Calculated properties

At the r2SCAN+rVV10 level, one Ag atom on free-standing nanoporous graphene with a pore made by removing one carbon hexagon, its 6 rim atoms replaced by O (remark: this method missed its lab check) shows a binding energy at the most stable site, relative to the free atom (positive = bound) of 0.34 eV, an ETS (through-sheet penetration, free atom = 0) of -0.24 eV, an energy relative to bulk Ag at its deepest site of 2.82 eV, a relative energy of the pass-through transition state (zero: Ag atom in its bulk) of 2.93 eV, an energy at the most stable site relative to an adatom on the pristine sheet of -0.07 eV and an ETS for penetration vs. adatom on the pristine sheet of 0.04 eV.